Calculated properties

Crystal & Symmetry & Method & Remark & Result \\
\hline
MgRb$_2$S$_4$Ti & I$\bar{4}$ & r²SCAN+rVV10 & - & formation energy -1.56 eV per atom \\
Ga$_2$NiSe$_4$ & P$\bar{3}$m1 & r²SCAN+rVV10 & - & distance to the next valence band of its spin 0.00 eV \\
CuMgSr & P$\bar{6}$2m & DFT (r2SCAN) & - & colour CIELAB (L*) 86; colour CIELAB (a*) -2; colour CIELAB (b*) 11; colour CIELAB (C*) 12 \\
I$_3$RbTi & P1 & r²SCAN+U+rVV10 & - & electrons per atom (filled shells, Rb 4p) 6.0; band centre from the valence band top (filled shells, Rb 4p) -11.49 eV; electrons per atom (filled shells, Ti 3d) 2.7; band centre from the valence band top (filled shells, Ti 3d) -1.16 eV; electrons per atom (filled shells, I 5p) 5.5; band centre from the valence band top (filled shells, I 5p) -2.76 eV \\
Pd$_4$Sc$_2$Zn$_3$ & C2/m & DFT (r2SCAN) & metallic, and in good metals electrons carry most of the heat & bulk over shear modulus 3.26; longitudinal sound speed 4.68 km/s; transverse sound speed 2.18 km/s; mean sound speed 2.46 km/s; Debye temperature 294 K; minimum lattice thermal conductivity 0.81 W/(m K) \\
AlAu$_4$Sc$_5$ & P4/mmm & DFT (r2SCAN) & - & permittivity at 633 nm (ε1) -3.1; permittivity at 633 nm (ε2) 11 \\
AcLi$_2$PuSe$_4$ & P2/m & hybrid DFT (HSE06) & - & calculated least direct gap 2.32 eV \\
Sc$_2$Se$_4$Zn & Fd$\bar{3}$m & DFT (r2SCAN) & - & field gradient's asymmetry (Se) 0.00 \\
Fe$_5$NiO$_{24}$P$_6$ & P1 & hybrid DFT (HSE06) & - & calculated band gap 1.47 eV \\
AgCa$_2$Rh$_4$Sb$_3$ & P$\bar{4}$m2 & DFT (r2SCAN) & - & volume 20.6 Å³ per atom \\
InNb$_6$V & Pm$\bar{3}$ & DFT (r2SCAN) & metallic, and in good metals electrons carry most of the heat & electronic thermal conductivity by Wiedemann Franz at 300 K 10 W/(m K); bulk over shear modulus 2.49; longitudinal sound speed 5.53 km/s; transverse sound speed 2.83 km/s; mean sound speed 3.17 km/s; Debye temperature 360 K; minimum lattice thermal conductivity 0.91 W/(m K) \\
Cu$_3$Mn$_2$O$_4$Se$_4$Sr$_4$ & C222 & DFT (r2SCAN) & - & formation energy -1.85 eV per atom \\
LiMo$_3$O$_8$ & C2/m & r²SCAN+U & - & distance to the next valence band of its spin 0.13 eV \\
Mo$_5$Nb$_6$Ti & Cmmm & DFT (r2SCAN) & - & formation energy -0.10 eV per atom \\
CrCs$_2$Se$_3$ & Cmcm & r²SCAN+rVV10 & - & electrons per atom (filled shells, Cs 5p) 6.0; band centre from the Fermi level (filled shells, Cs 5p) -8.79 eV; electrons per atom (filled shells, Cr 3d) 4.8; band centre from the Fermi level (filled shells, Cr 3d) -2.40 eV; electrons per atom (filled shells, Se 4p) 4.8; band centre from the Fermi level (filled shells, Se 4p) -2.32 eV \\
BaMn2Al9 & P6/mmm & DFT (r2SCAN) & - & unscreened plasma energy of free electrons 3.51 eV; least unscreened plasma energy over polarisations 3.23 eV; lowest plasmon 13.46 eV; sunlight absorbed by an opaque piece 46 %; daylight through a 10 nm film 20 %; width of hyperbolic range 0.00 eV \\